Computed values

Rb3YSc2Te6 (C2/m) was studied in r2SCAN shifted to the HSE06 gap+SOC, where its static refractive index n(0) equals 2.54, its ε_inf equals 6.44, its real part of the complex refractive index at 589 nm equals 3.00, its static electronic birefringence equals 0.201, its birefringence (λ = 589 nm) equals 0.519 and its photon energy at which the direct absorption coefficient reaches 1 μm⁻¹ equals 2.16 eV.

Within r2SCAN+U+rVV10 shifted to the HSE06 gap, Cr3TeI7 (P3m1) is found to have a static refractive index n(0) of 2.69, an ε_inf of 7.25, a real part of the complex refractive index at 589 nm of 3.31, a static electronic birefringence of 0.142, a birefringence (λ = 589 nm) of 0.066 and a photon energy at which the direct absorption coefficient reaches 1 μm⁻¹ of 1.70 eV.

Within r2SCAN+rVV10 shifted to the HSE06 gap, POBr3 (Pnma) is found to have a static refractive index n(0) of 1.84, an ε_inf of 3.39, a real part of the complex refractive index at 589 nm of 1.88, a static electronic birefringence of 0.112, a birefringence (λ = 589 nm) of 0.127 and an Abbe number V_d of 30.

Within r2SCAN+rVV10 shifted to the HSE06 gap, BiS2 (C2/m) is found to have a static refractive index n(0) of 3.01, an ε_inf of 9.06, a real part of the complex refractive index at 589 nm of 3.55, a static electronic birefringence of 0.295, a birefringence (λ = 589 nm) of 0.652 and a photon energy at which the direct absorption coefficient reaches 1 μm⁻¹ of 2.13 eV.

NaTl2PaSe4 (P2/m) was studied in r2SCAN shifted to the HSE06 gap+SOC, where its static refractive index n(0) equals 2.71, its ε_inf equals 7.36, its real part of the complex refractive index at 589 nm equals 3.07, its static electronic birefringence equals 0.363, its birefringence (λ = 589 nm) equals 0.566 and its photon energy at which the direct absorption coefficient reaches 1 μm⁻¹ equals 2.03 eV.

RaSrCaSeO6 (F-43m) was studied in r2SCAN shifted to the HSE06 gap, where its static refractive index n(0) equals 1.90, its ε_inf equals 3.61, its real part of the complex refractive index at 589 nm equals 1.93, its Abbe number V_d equals 48, its photon energy at which the direct absorption coefficient reaches 1 μm⁻¹ equals 4.86 eV and its calculated blueshift of the absorption onset from the bandgap equals 0.62 eV.

Cs3Ba2NpO6 (C2/m) was studied in r2SCAN shifted to the HSE06 gap, where its static refractive index n(0) equals 1.88, its ε_inf equals 3.54, its real part of the complex refractive index at 589 nm equals 1.92, its static electronic birefringence equals 0.039, its birefringence (λ = 589 nm) equals 0.041 and its photon energy at which the direct absorption coefficient reaches 1 μm⁻¹ equals 2.75 eV.

La2Hf2O5Se2 (I4/mmm) was studied in r2SCAN shifted to the HSE06 gap, where its static refractive index n(0) equals 2.27, its ε_inf equals 5.16, its real part of the complex refractive index at 589 nm equals 2.37, its static electronic birefringence equals 0.029, its birefringence (λ = 589 nm) equals 0.044 and its Abbe number V_d equals 18.